Relaxed structures from a DFT study of the reaction O-H* + AlHMe2 → O-AlMe2* + H2 (first ligand exchange) on hydroxylated α-Al2O3(0001), with 15.3 bridging OH per nm²

They can include metastable forms, forms that only their symmetry keeps from distorting, and reference structures, such as a clean host or a free molecule. Many lattices were held, and may come from another functional. Learned potentials proposed many of the starting structures, and made any amorphous part.

A slab (50 Al, 2 C, 26 H and 84 O atoms), relaxed in r2SCAN+rVV10 with the first 35 atoms held:
162
Lattice="12.5758 0 0 -6.2879 10.891 0 0 0 25" pbc="T T F"
Al 0.001 0 6
Al 8.085 1.556 6
Al 3.594 3.112 6
Al -0.897 4.668 6
Al 7.187 6.224 6
Al 2.696 7.78 6
Al -1.796 9.335 6
O 11.002 0.59 6.137
O 1.299 1.069 6.137
O 3.871 1.453 6.137
O 6.511 2.146 6.137
O 9.383 2.625 6.137
O -0.621 3.009 6.137
O 2.019 3.702 6.137
O 4.892 4.181 6.137
O 7.464 4.565 6.137
O -2.472 5.258 6.137
O 0.401 5.737 6.137
O 2.972 6.121 6.137
O 5.612 6.814 6.137
O -4.091 7.293 6.137
O -1.519 7.677 6.137
O 1.121 8.369 6.137
O 3.994 8.848 6.137
O 6.565 9.233 6.137
O -3.37 9.925 6.137
O -0.498 10.404 6.137
O 2.074 10.789 6.137
Al 5.391 1.038 7.002
Al 0.899 2.594 7.002
Al 8.984 4.149 7.002
Al 4.492 5.705 7.002
Al 0.001 7.261 7.002
Al -4.491 8.817 7.002
Al 3.594 10.373 7.002
Al 2.694 0.52 7.278
Al 10.781 2.076 7.282
Al 6.288 3.631 7.278
Al 1.797 5.184 7.28
Al -2.694 6.741 7.278
Al 5.393 8.299 7.277
Al 0.898 9.855 7.275
O 4.274 0.068 8.271
O 6.791 0.557 8.278
O 9.596 0.927 8.284
O -0.217 1.625 8.281
O 2.295 2.117 8.277
O 5.107 2.486 8.279
O 7.87 3.175 8.28
O 10.383 3.669 8.28
O 0.616 4.046 8.28
O 3.38 4.733 8.275
O 5.891 5.223 8.271
O 8.702 5.596 8.275
O -1.111 6.289 8.281
O 1.395 6.786 8.275
O 4.211 7.156 8.274
O 6.973 7.845 8.275
O -3.094 8.337 8.27
O -0.28 8.712 8.276
O 2.48 9.402 8.275
O 4.99 9.894 8.281
O -4.776 10.267 8.275
Al 7.19 6.218 9.147
Al 2.697 7.779 9.121
Al -1.799 9.334 9.134
Al 0.005 0.006 9.154
Al 8.085 1.555 9.152
Al 3.588 3.115 9.155
Al -0.893 4.668 9.158
Al 5.38 1.048 9.599
Al 0.902 2.604 9.619
Al 8.985 4.144 9.609
Al 4.493 5.695 9.607
Al -0.001 7.257 9.612
Al -4.497 8.813 9.603
Al 3.598 10.371 9.61
O 2.956 6.328 10.434
O 5.812 6.695 10.442
O -1.525 7.904 10.448
O -0.698 10.306 10.439
O 8.368 0.09 10.486
O 11.186 0.475 10.472
O 1.106 0.963 10.462
O 3.863 1.676 10.456
O 6.703 2.015 10.469
O 9.199 2.506 10.465
O -0.617 3.237 10.473
O 2.2 3.599 10.479
O 4.714 4.068 10.458
O 7.466 4.778 10.46
O -2.285 5.141 10.463
O 0.218 5.641 10.481
O 8.303 7.182 10.455
O 1.317 8.279 10.466
O 3.799 8.742 10.469
O 6.562 9.457 10.457
O -3.194 9.815 10.452
Al 0.858 9.855 11.34
Al 2.686 0.52 11.384
Al 10.788 2.072 11.396
Al 6.294 3.617 11.389
Al -2.694 6.737 11.381
Al 5.413 8.292 11.375
Al 1.795 5.212 11.478
Al 2.713 7.72 11.645
Al 12.545 0.014 11.729
Al 8.081 1.561 11.726
Al 3.57 3.13 11.714
Al -0.916 4.69 11.725
Al 7.169 6.232 11.713
Al -1.842 9.355 11.69
O 4.272 7.292 12.47
O -0.286 8.904 12.525
O 6.979 0.392 12.599
H 4.798 0.618 12.634
O 9.613 1.092 12.583
O -0.42 1.54 12.629
O 2.438 1.995 12.593
O 5.115 2.635 12.559
O 7.662 3.078 12.628
O -2.042 3.553 12.61
O 0.611 4.252 12.617
O 3.185 4.631 12.626
O 6.048 5.099 12.603
O 8.711 5.762 12.559
O -1.327 6.217 12.617
H -0.568 6.825 12.628
O 6.78 7.761 12.61
O -2.946 8.224 12.595
H 7.544 8.365 12.638
O 5.128 9.764 12.612
O -4.772 10.429 12.559
O -2.224 10.871 12.61
H 0.342 2.146 12.664
H 8.415 3.696 12.657
H 3.919 5.265 12.671
O 1.623 6.71 12.68
O 2.291 9.143 12.842
H 3.084 9.717 12.925
H 2.796 1.736 13.446
H -1.636 3.282 13.438
H 6.431 4.832 13.443
H 4.436 7.341 13.413
H -2.562 7.957 13.435
H -0.257 9.213 13.435
H 5.523 9.444 13.43
H 7.321 0.146 13.462
H 9.768 1.403 13.476
H 5.264 2.914 13.464
H 0.772 4.631 13.484
H 8.878 6.018 13.467
H -4.595 10.662 13.471
Al 1.793 7.735 14.113
H -0.698 7.583 14.911
H 3.81 6.428 15.155
C 0.205 8.107 15.248
H 4.168 8.155 15.224
C 3.355 7.417 15.305
H -0.069 9.166 15.376
H 0.415 7.753 16.264
H 3.046 7.448 16.356
